r2SCAN+rVV10 run on CuGaI2Br2 (C2) finished: electron DOS mass m_de = 0.90 m_e, conduction-band effective DOS at 300 K = 2.1e+19 cm⁻³, energy offset of the second conduction band from the first = 1.55 eV, hole effective mass = 2.3 m_e, m*_DOS,h = 3.3 m_e, valence-band effective DOS at 300 K = 1.5e+20 cm⁻³
r2SCAN+rVV10 run on CsSrBiBr6 (P312) finished: electron DOS mass m_de = 1.5 m_e, conduction-band effective DOS at 300 K = 4.8e+19 cm⁻³, energy offset of the second conduction band from the first = 0.33 eV, hole effective mass = 9.9 m_e, m*_DOS,h = 8.7 m_e, valence-band effective DOS at 300 K = 6.4e+20 cm⁻³
r2SCAN+U run on Ni6OF11 (P1) finished: electron DOS mass m_de = 18 m_e, conduction-band effective DOS at 300 K = 1.9e+21 cm⁻³, energy separation to the next conduction band of the same spin = 2.75 eV, hole effective mass = 12 m_e, m*_DOS,h = 8.5 m_e, valence-band effective DOS at 300 K = 6.2e+20 cm⁻³
r2SCAN+U run on MgTaV2O6 (P1) finished: electron DOS mass m_de = 17 m_e, conduction-band effective DOS at 300 K = 1.8e+21 cm⁻³, energy separation to the next conduction band of the same spin = 0.93 eV, hole effective mass = 11 m_e, m*_DOS,h = 12 m_e, valence-band effective DOS at 300 K = 1.1e+21 cm⁻³